Calculated properties

Q: What does HSE06 on r²SCAN+rVV10 geometries give for a free-standing rock-salt (Fm-3m) MgO(210) slab with 11 cation layers (without adsorbed species) (remark: not checked against measurements; the k-mesh can miss a band edge)?
A: The electron affinity (from the bulk band edge, mean of both faces) is -0.37 eV.

Task: estimate the HSE06 hybrid DFT result for N on O's site in anatase TiO2 in I41/amd (charge +2, spin 1/2, about Cs symmetry, nucleus: Ti with 5 O at 1.84 to 2.09 Å and 1 N at 1.97 Å, 1.97 Å from the atom with the most spin) (remark: this charge is never the stable one).
Answer: net p spin on the atom (in its PAW sphere) -0.002 electrons and net d spin on the atom (in its PAW sphere) -0.024 electrons

Task: estimate the rev-vdW-DF2//r²SCAN+rVV10 result for the etch step *NH2 + *NH → *N + NH3(g) (NH3 forming from NH2 and a neighbouring NH; once the site has reacted with 3 HF) on adsorbate-free AlN(10-10) (A = 0.93 nm² per surface cell) (remark: not checked against measurements; a better way to the gas may need less; the initial surface may have a lower form).
Answer: overall barrier (largest rise from any state to a later one, desorption included) 4.52 eV

Task: estimate the r2SCAN meta-GGA result for wurtzite Al0.67Sc0.33N with Si on 4.17% of the cation sites and C on 4.17% of the anion sites (stress-free, one quasi-random Al30Sc16Si2C2N46 cell, single domain) (remark: not checked against measurements).
Answer: piezoelectric constant e33 2.40 C/m², piezoelectric constant e31 -0.72 C/m², piezoelectric constant e15 -0.23 C/m² and piezoelectric constant e31,f of a clamped film -2.10 C/m²

Task: estimate the B3LYP-D4/C-PCM result for the second transition state in the aqueous cleavage of the Si-Ge bond of SiH(SiH3)2-GeH3 (a cluster model of SiGe) by HF2⁻ (3 further explicit waters, etchant at 1 mol/L, associative path; at this point: Si-Ge breaks and 2 H transfers).
Answer: Si-Ge distance (bond to the leaving group) 3.926 Å and magnitude of the imaginary frequency 1234 cm-1

Task: estimate the r²SCAN + transition-state theory with a kT/h prefactor result for V_O near the a-SiO2/a-InGaZnO4 interface, model 2 (2.3 Å into the amorphous InGaZnO4 from interface 1, total charge +2, reaction: H in the O vacancy + H on a nearby anion → the vacancy + H2) (remark: one path at one site in one model; an end point may not be fully relaxed; may include a change elsewhere in the stack; the reactants have a lower arrangement; not checked against measurements).
Answer: log10 of the zero-point-corrected forward rate per second (at 125 °C) 2.1 and log10 of the zero-point-corrected forward rate per second (at 400 °C) 6.8

Task: estimate the r2SCAN meta-GGA result for B at the Ir(111)/α-Al2O3(0001) coincidence interface with Al-terminated α-Al2O3 (preferred site, area per solute 0.77 nm², surface cell ratio 3:1, relative rotation 30°, residual Al2O3 strain -1.1% / -1.1%) (remark: an idealized interface, with no sites tried inside the Al2O3).
Answer: shortest B-O distance from the solute 1.52 Å, Bader charge of the B solute 1.76 e and Voronoi volume of the B solute 7.7 Å³

Q: What does r²SCAN+rVV10 give for SiI4 adsorbed on bare Ge(100), with buckled dimers (p(2×2)) (coverage 0.78 per nm², intact) (remark: partly dissociated, with a bond stretched by over 18%; at best metastable, as a reacted form is lower in r2SCAN+rVV10)?
A: The net Bader charge on the adsorbate is -0.62 e and the vacuum level shift on adsorption is 0.28 eV.

Q: What does r2SCAN meta-GGA give for polar orthorhombic ZrO2 with Sn substituting for 12.5% of the cations (zero stress, one Zr28Sn4O64 SQS supercell, coherent switching path through the t-phase) (remark: the same calculation in r2SCAN+rVV10 missed its lab check; real films switch at far lower fields)?
A: The intrinsic coercive field from the path's steepest slope (forward) is 8.7 MV/cm and the intrinsic coercive field from the path's steepest slope (backward) is 10.7 MV/cm.

Q: What does r²SCAN with HSE06 band edges give for vanadium incorporated on the Zr sublattice in PZT 50/50 in R3m, No. 160 (remark: this method missed its lab check on levels)?
A: The zero phonon line (hole capture at charge 0) is 2.14 eV, the relaxation energy (hole capture at charge 0) is 0.96 eV, the mean phonon energy (hole capture at charge 0) is 62 meV, the classical barrier to nonradiative capture (hole capture at charge 0) is 0.36 eV and the emission width at 300 K (hole capture at charge 0) is 0.63 eV.

Q: What does ωB97M-V//r²SCAN+rVV10 with a CCSD(T) cluster correction give for the reaction SiH4(g) + H* → SiH3* + H2(g) (exchange with a surface group; the two bonds swap partners) at a surface Ge atom next to Ge on (2×1) phase of H-covered Si(001) (lateral cell area of 2.36 nm²) (remark: not checked against measurements)?
A: The adsorption energy before reaction (negative if bound) is -0.26 eV, the reaction energy (from the separated reactants to the separated products) is -0.28 eV, the reaction energy (from the separated reactants to the adsorbed products, before desorption) is -0.31 eV and the desorption energy of the gaseous product is 0.03 eV.

Task: estimate the r²SCAN+rVV10 result for benzotriazole adsorbed on Si(111), with one H on each top Si atom (molecular adsorption, coverage 0.87 nm⁻²).
Answer: shortest nonbonded distance from adsorbate C to surface H 2.67 Å

Task: estimate the r2SCAN meta-GGA result for an O atom (neighbours Zn at 1.85 Å (which has 3 O), Ga at 1.89 Å (4 O), In at 2.12 Å (3 O); 2.71 Å from the defect) at an O vacancy holding one H (charge +1; as H on metal; the missing O was bonded to 2 In and 1 Zn; nearest metals In at 2.1 Å, Zn at 2.5 Å, In at 2.6 Å, Zn at 2.9 Å and Zn at 3.7 Å) in amorphous InGaZnO4 of low density (4.75 g/cm³) (remark: not checked against measurements; a learned potential made the glass; without the cell's charged background, about 0.2 eV higher per unit of positive charge; with the core hole its sign may differ).
Answer: initial-state O 1s binding-energy shift (relative to its element's mean in the defect-free film) 0.37 eV and initial-state O 1s binding-energy shift (relative to the same atom without the defect) 0.65 eV

Q: What does rev-vdW-DF2 give for the CCHCCO adsorbate on Ru(10-15)?
A: The net Bader charge on the adsorbate is -1.28 e, the work function change on adsorption (one adsorbate per 1.35 nm²) is 0.11 eV and the highest harmonic wavenumber of the adsorbate is 3011 cm-1.

Q: What does r2SCAN meta-GGA give for alumina in R-3c, No. 167 (corundum phase, relaxed shear deformation on the (0001) plane in the [2-1-10] direction) (remark: on a k-mesh that may miss the band edges)?
A: The theoretical band gap (at 0% shear strain) is 7.19 eV, the theoretical band gap (at 1.4% shear strain) is 7.18 eV, the theoretical band gap (at 3.5% shear strain) is 7.15 eV, the theoretical band gap (at 7% shear strain) is 7.05 eV, the theoretical band gap (at 10.5% shear strain) is 6.90 eV and the theoretical band gap (at 14% shear strain) is 6.66 eV.

Task: estimate the optB86b-vdW result for a 5-layer stack of WSe2 in AbA CaC AcA CaC AbA stacking (sites lettered from the bottom, anions in capitals) (remark: not checked against measurements).
Answer: lattice constant (fixed at the lone layer's) 3.297 Å, interlayer binding energy (per interface) 25.12 meV/Å², electrostatic potential step (vacuum above minus below) 0.0 mV and out-of-plane 2D polarization (positive upward) 0.000 pC/m

Task: estimate the ωB97X-D3(BJ) result for the post-reactive complex for InCl3 + BH3 → InHCl2 + BH2Cl (ligand exchange, gas phase) (singlet spin state).
Answer: B-Cl distance (bond that the reaction forms) 1.96 Å and B-Cl Mayer bond order (bond that the reaction forms) 0.79

Task: estimate the HISS result for an O vacancy near the interface of SiO2 on Si0.75Ge0.25(001) strained to Si (4.5 Å into the amorphous SiO2 from interface 2, at a site bonded to 2 Si) (remark: one site in one model; one charge is only metastable; not converged with the cell's size; the same calculation in HSE06 missed its lab check).
Answer: transition level above valence band of Si0.75Ge0.25 (+2/+1) -0.04 eV and transition level above valence band of Si0.75Ge0.25 (+2/0) -0.97 eV

Q: What does r²SCAN+rVV10 give for the etch step (*O)3Si(CH3) + O(g) → (*O)3Si(CH2•) + OH(g) (O• taking H) on silanol-terminated alpha-cristobalite SiO2 (101) surface, 4.9 OH nm⁻², all single silanols (A = 1.63 nm² per surface cell) (remark: not checked against measurements)?
A: The adsorption energy before reaction (negative if bound) is -0.27 eV, the reaction energy (from the separated reactants to the separated products) is -0.15 eV, the reaction energy (from the separated reactants to the adsorbed products, before desorption) is -0.69 eV and the desorption energy of the gaseous product is 0.53 eV.

Task: estimate the ωB97M-V//ωB97X-D3(BJ) result for the gas-phase ligand exchange SiH2Cl2 + Al(N(CH3)2)3 → SiHCl2N(CH3)2 + AlH(N(CH3)2)2 (remark: not checked against measurements; a lower saddle may exist).
Answer: transition-state enthalpy at 298 K (relative to the separated reactants, singlet path, step 1 of 2) -7.3 kJ/mol

Q: What does r²SCAN+rVV10 give for a Cl atom (bonded to Zr, and to Hf of the surface; one of 2 alike) of intact adsorbed ZrCl4 on clean m-HfO2(-111) (adsorbate coverage of 0.76 per nm²) (remark: partly dissociated, with a bond stretched by over 18%)?
A: The bond length Cl-Zr is 2.56 Å, the bond length Cl-Hf (to the surface) is 2.74 Å and the height above the adsorbate-free surface's top heavy atom is 1.6 Å.

Task: estimate the CCSD(T)//ωB97X-D3(BJ) result for the electron-attachment-induced cleavage of vapor-phase SnHCl into neutral SnCl and the atomic hydrogen anion (remark: not checked against measurements).
Answer: thermochemical threshold energy at 0 K 1.80 eV

Task: estimate the HSE06 on r²SCAN geometries result for a hydroxyl's O at interstitial H (charge -1; with two electrons trapped on metals) in amorphous multicomponent oxide with In, Ga and Zn cations in a mole ratio of 4:1:1 (remark: such values missed their lab check; a learned potential made the glass; some sites may ionize in a larger cell; some sites aren't minima in HSE06; some sites include a lasting rearrangement of the glass; most sites are probably less stable than at charge +1).
Answer: size of the quadrupole coupling C_Q of ¹⁷O (mean over the 4 sites where it's bonded to 3 In) 5.45 MHz and size of the quadrupole coupling C_Q of ¹⁷O (mean over the 3 sites where it's bonded to 1 In and 1 Ga) 6.44 MHz

Q: What does CCSD(T)//ωB97X-D3(BJ) give for the electron-attachment-induced cleavage of vapor-phase SnCl2(NH2)2 into neutral SnCl(NH2)2 and the atomic chlorine anion (remark: not checked against measurements)?
A: The thermochemical threshold energy at 0 K is 0.30 eV.